Ba4HfO6 (barium hafnium oxide) (R-3c) / r²SCAN / bulk modulus B0 84 GPa